Computed values

r2SCAN+rVV10 run on short-circuited Mo(110)/Pca2_1-ZrO₂(001)/Mo(110) heterostructure, 8 cation planes thick, bcc Mo strained to fit the film, abrupt single-domain model, polarization counted from cubic fluorite, polarized from bottom to top, with one O moved from the film's outermost layer into the electrode at the top interface, one per 80 Å², neutral cell, planes counted from the interface that the polarization points away from (remark: not checked against measurements) finished: mean cation Bader charge in cation plane 1 = 2.45 e, mean cation Bader charge in cation plane 2 = 2.68 e, mean cation Bader charge in cation plane 3 = 2.68 e, mean cation Bader charge in cation plane 4 = 2.68 e, mean cation Bader charge in cation plane 5 = 2.68 e, mean cation Bader charge in cation plane 6 = 2.68 e
r2SCAN+rVV10 run on MFM capacitor at V = 0 (film: Pca21 Hf₀.₅Zr₀.₅O₂ (001), both electrodes: RuO₂ (100) with O termination), 8 cation planes thick, ordered alloy, rutile RuO2 strained to fit the film, abrupt single-domain model, polarization counted from cubic fluorite, with 1/2 O added for each outermost cation at its top interface, polarized toward the top interface, planes counted from the interface that the polarization points away from (remark: not checked against measurements) finished: mean cation Bader charge in cation plane 1 = 2.66 e, mean cation Bader charge in cation plane 2 = 2.67 e, mean cation Bader charge in cation plane 3 = 2.67 e, mean cation Bader charge in cation plane 4 = 2.67 e, mean cation Bader charge in cation plane 5 = 2.67 e, mean cation Bader charge in cation plane 6 = 2.67 e
r2SCAN+rVV10 run on shorted capacitor of wurtzite Al0.67Sc0.33N (0001) on Al(111) and under Ru(0001), 8 cation planes thick, ordered alloy with zigzag chains of the rarer cation, fcc Al and hcp Ru strained to fit the film, abrupt single-domain model, polarized toward the top interface, planes counted from the interface that the polarization points away from (remark: not checked against measurements; an electrode reconstructed) finished: mean cation Bader charge in cation plane 1 = 2.22 e, mean cation Bader charge in cation plane 2 = 2.23 e, mean cation Bader charge in cation plane 3 = 2.22 e, mean cation Bader charge in cation plane 4 = 2.23 e, mean cation Bader charge in cation plane 5 = 2.23 e, mean cation Bader charge in cation plane 6 = 2.23 e
r2SCAN+rVV10 run on a shorted capacitor of wurtzite Al0.67Sc0.33N (0001) between Ta-ended TaN(111) electrodes, 8 cation planes thick, ordered alloy with zigzag chains of the rarer cation, rock-salt TaN strained to fit the film, abrupt single-domain model, polarized from bottom to top, with one N vacancy in the outermost layer at the top interface, one per 55 Å², neutral cell, planes counted from the interface that the polarization points away from (remark: not checked against measurements; the electrode is strained by up to 5.4%; an electrode reconstructed) finished: mean cation Bader charge in cation plane 1 = 2.21 e, mean cation Bader charge in cation plane 2 = 2.23 e, mean cation Bader charge in cation plane 3 = 2.23 e, mean cation Bader charge in cation plane 4 = 2.23 e, mean cation Bader charge in cation plane 5 = 2.23 e, mean cation Bader charge in cation plane 6 = 2.23 e